First-principles data

Calculations on the reaction O-SiMe3* + H → O-SiMe2(CH2)* + H2 (hydrogen abstraction by a radical; following O-H* + SiMe3(NMe2) → O-SiMe3* + HNMe2; the grafted Si is bonded to one O of the surface) on α-cristobalite SiO2(101) with 4.9 single silanols per nm² (1.63 nm² cell) with HSE06-D3(BJ)//r2SCAN+rVV10 (remark: not checked against measurements) yield an adsorption energy before reaction (negative if bound) of -0.01 eV, a ΔE_rxn from the separated reactants to the separated products of -0.01 eV, a reaction energy excluding product desorption (separated reactants to adsorbed products) of -0.05 eV and a desorption energy of the gas-phase product of 0.03 eV.
Calculations on the reaction SiH4(g) + Cl* → H* + SiH3Cl(g) (exchange with a surface group; the two bonds swap partners) at a surface Si atom on Cl-covered Si(001)-2×1, strained by +1.5% in its plane (2.44 nm² cell) with HSE06-D3(BJ)//r2SCAN+rVV10 (remark: not checked against measurements) yield an adsorption energy before reaction (negative if bound) of -0.17 eV, a ΔE_rxn from the separated reactants to the separated products of 0.04 eV, a reaction energy excluding product desorption (separated reactants to adsorbed products) of -0.07 eV and a desorption energy of the gas-phase product of 0.11 eV.
Calculations on the reaction SiH3Cl(g) → SiH2Cl* + H* (dissociative adsorption) at the two atoms of one dimer (bare Ge and bare Ge) on clean silicon (001) surface with a 2×1 reconstruction (lateral cell area of 2.36 nm²) with RPBE//r2SCAN+rVV10 (remark: not checked against measurements) yield an adsorption energy before reaction (negative if bound) of 0.06 eV and an E_rxn (product vs. separated reactants) of -0.89 eV.